Calculated properties

DD-PBE0 on HSE06 geometries run on cubic boron nitride, Mn(B), charge -1, spin 5/2, about Td symmetry, nucleus: Mn with 4 N at 1.86 Å, part of the defect and with the most spin (remark: transition-metal guests' couplings missed their lab check; the orbital term is left out, and may be large) finished: isotropic ⁵⁵Mn hyperfine coupling a = -82.0 MHz, axial ⁵⁵Mn hyperfine coupling b (A∥ = a + 2b) = 0.00 MHz
DFT-HSE06 run on monoclinic zirconia [#14], Mn(Zr), charge -2, spin 5/2, about C1 symmetry, nucleus: Mn with 7 O at 2.09 to 2.45 Å, part of the defect and with the most spin (remark: transition-metal guests' couplings missed their lab check; the orbital term is left out, and may be large) finished: isotropic ⁵⁵Mn hyperfine coupling a = -168 MHz, axial ⁵⁵Mn hyperfine coupling b (A∥ = a + 2b) = -0.77 MHz
DD-PBE0 on HSE06 geometries run on anatase titanium dioxide [#141], Mn(Ti), charge -1, spin 2, about D2d symmetry, nucleus: Mn with 6 O at 1.90 to 2.02 Å, part of the defect and with the most spin (remark: transition-metal guests' couplings missed their lab check; the orbital term is left out, and may be large) finished: isotropic ⁵⁵Mn hyperfine coupling a = -146 MHz, axial ⁵⁵Mn hyperfine coupling b (A∥ = a + 2b) = -32.3 MHz